Simulation summary

r2SCAN+rVV10 gives the band of the symmetric Si-C stretch of CH3 bonded to Si (one mode per cell) at the reacting site after the step SiMe3(NMe2) → SiMe3* + NMe2* on bare aluminum (111) substrate (slab model with a cell area of 1.1 nm²) (remark: such values missed their lab check in r2SCAN+rVV10; the product may have lower forms) a vibrational frequency in the harmonic approximation of 612 cm-1 and a harmonic frequency with H replaced by D of 551 cm-1. GGA-PBEsol gives the band of the bend of OH bonded to Si (mixed with the Si-O stretch of OH bonded to Si; motion of the slab's own bonds; 4 modes per cell) on fully passivated Si(100)-2×1 with one OH on each dimer atom along one side of the row and one H on each along the other (slab model with a cell area of 1.2 nm²) a mean harmonic wavenumber weighted by IR intensity of 890 cm-1. r2SCAN+rVV10 gives the band of the antisymmetric B-H stretch of BH2 bonded to two Si (one mode per cell) at the reacting site after the step B2H6(g) → BH3* + BH3(g) (at the two atoms of one dimer (bare Si and bare Si)) on otherwise H-covered Si0.25Ge0.75(001)-2×1 (2.5 nm² cell) (remark: the product may have lower forms) a vibrational frequency in the harmonic approximation of 2598 cm-1, an anharmonic vibrational frequency in the Morse approximation of 2495 cm-1 and a harmonic frequency with H replaced by D of 1943 cm-1. r2SCAN+rVV10 gives a gain peak (mostly the O-H stretch of weakly hydrogen-bonded OH bonded to Si; the 2nd highest in wavenumber of 3 such) in the infrared difference spectrum (after less before, reacting groups only, field normal to the surface, 20 cm-1 line width) of the step Zr-O-H* + HfCl4 → Zr-O-HfCl3* + HCl (earlier: ZrCl4 binds at O-H and loses Cl as HCl, then H2O replaces the grafted group's Cl with OH, releasing HCl (three times)) on hydroxylated α-cristobalite SiO2(101) (single silanols, 4.9 OH/nm²) (slab model with a cell area of 1.6 nm²) (remark: such values missed their lab check in r2SCAN+rVV10; the product may have lower forms) a vibrational frequency in the harmonic approximation of 3694 cm-1. r2SCAN+rVV10 predicts that the band of the bend of OH bonded to two Al (the higher in wavenumber of 2 such; 5 modes per cell) at the reacting site before the step O-H* + Ru(EtCp)2 → O-Ru(EtCp)* + EtCpH on α-Al2O3(0001) (hydroxylated, bridging OH: 15.3 nm⁻²) (slab model with a cell area of 1.4 nm²) (remark: such values missed their lab check in r2SCAN+rVV10) has a mean harmonic wavenumber weighted by IR intensity of 932 cm-1 and a harmonic frequency with H replaced by D of 699 cm-1. GGA-PBEsol gives the band of the up-and-down vibration of H bonded to three Mo (mixed with the in-plane vibration of H bonded to three Mo; the lower in wavenumber of 2 such; one mode per cell) at the reacting site before the step SiH2* → SiH* + H* (earlier: SiH4 dissociates at its bond to H, then the fragment gives H to the face) on bare molybdenum (110) substrate (slab model with a cell area of 1.1 nm²) (remark: such values missed their lab check in r2SCAN+rVV10) a vibrational frequency in the harmonic approximation of 1126 cm-1. HSE06 at r2SCAN's lattice predicts that substitutional Li on the Ga site next to substitutional Si on the Ga site (Li_Ga–Si_Ga) in monoclinic gallium oxide (charge 0, at a 4-fold site of Ga, C1 symmetry, local vibrational mode: the 3rd highest of 3, mainly a stretch of O-Si) (remark: its lab check passed, but had no case like this; may lie within the host's longitudinal optical band) has a vibrational frequency in the harmonic approximation of 852 cm-1. PBEsol at r2SCAN's lattice gives substitutional C on the O site next to substitutional La on the Zr site (C_O–La_Zr) in baddeleyite (zirconia) (charge 0, at a 4-fold site of O, C1 symmetry, local vibrational mode: the highest of 2, mainly a stretch of O-C) (remark: its lab check passed, but had no case like this) a vibrational frequency in the harmonic approximation of 1063 cm-1. r²SCAN gives substitutional C on the As site next to a Ga antisite on the As site (C_As–Ga_As) in ZB gallium arsenide (charge -1, Cs symmetry, local vibrational mode: the highest of 3) (remark: the structure may be metastable in r2SCAN; a nearby empty level may soften the modes too much; may depend on the cell's size and k-points) a vibrational frequency in the harmonic approximation of 587 cm-1 and a harmonic frequency with ¹³C substituted for ¹²C at the defect C atom of 566 cm-1. GGA-PBEsol predicts that the band of the O-H stretch of OH bonded to two Hf (the higher in wavenumber of 2 such; one mode per cell) at the reacting site before the step O-H* + O-HfCl3* → (O)2HfCl2* + HCl (earlier: HfCl4 binds at O-H and loses Cl as HCl) on amorphous HfO2 surface carrying 6.7 × 10¹⁴ OH/cm² (slab model with a cell area of 1.2 nm²) (remark: such values missed their lab check in r2SCAN+rVV10; one small patch, and a learned potential made the glass) has a vibrational frequency in the harmonic approximation of 3707 cm-1. HSE06 at r2SCAN's lattice predicts that substitutional B on the Si site next to substitutional Mg on the Si site (B_Si–Mg_Si) in 4H-silicon carbide (4H polytype, charge 0, C1 symmetry, local vibrational mode: the 2nd highest of 3, in a phonon gap) (remark: its lab check passed, but had no case like this; the ground state's spin is unsure) has a vibrational frequency in the harmonic approximation of 702 cm-1. r2SCAN+rVV10 gives a gain peak (mostly the bend of NH bonded to Ga and Si) in the infrared difference spectrum (after less before, reacting groups only, field normal to the surface, 20 cm-1 line width) of the step N-H* + SiMe3(NMe2) → N-SiMe3* + HNMe2 on GaN(10-10) with all Ga on-top sites singly occupied by NH2 and all N on-top sites by H (slab model with a cell area of 1.0 nm²) (remark: the product may have lower forms) a vibrational frequency in the harmonic approximation of 1179 cm-1. PBEsol at r2SCAN's lattice predicts that substitutional B on the Mg site (B_Mg) in magnesium oxide (space group Fm-3m, cubic) (charge 0, C3v symmetry, local vibrational mode: the highest of 2) (remark: its lab check passed, but had no case like this) has a vibrational frequency in the harmonic approximation of 702 cm-1. HSE06 at r2SCAN's lattice gives substitutional Al on the Zn site next to substitutional Al on the Zn site (Al_Zn–Al_Zn) in zinc telluride (space group F-43m, cubic) (charge 0, Cs symmetry, local vibrational mode: the highest of 5, shared by the defect's Al and Al) a harmonic vibrational frequency (64-site supercell, single k-point) of 393 cm-1. r²SCAN predicts that substitutional Y on the La site next to H at an interstitial site (Y_La–H_i) in hexagonal lanthanum oxide (charge -1, Cs symmetry, local vibrational mode: the 3rd highest of 4) has a vibrational frequency in the harmonic approximation of 754 cm-1, a harmonic vibrational frequency (70-site supercell, single k-point) of 754 cm-1 and a harmonic vibrational frequency of the deuterated defect (H → D) of 597 cm-1. r2SCAN+rVV10 predicts that the band of the Ga-O stretch of OH bonded to Ga (the higher in wavenumber of 2 such; one mode per cell) at the reacting site after the step O-ZrCl3* + H2O → O-ZrCl2(OH)* + HCl (earlier: ZrCl4 binds at O-H and loses Cl as HCl) on amorphous InGaZnO4 with 6.9 OH per nm² (1.2 nm² cell) (remark: such values missed their lab check in r2SCAN+rVV10; one small patch, and a learned potential made the glass; other bonds also changed, which the equation doesn't show; the product may have lower forms) has a vibrational frequency in the harmonic approximation of 675 cm-1 and a harmonic frequency with H replaced by D of 659 cm-1.